Computed values

- Ca2MgIn3Zn6 (I4mm): r²SCAN (remark: doubtful: the cell and its end members may not have kept one structure) excess enthalpy over a mechanical mixture of P4/mmm CaMg2Zn3 and P4/mmm CaIn2Zn3 2.789 meV atom⁻¹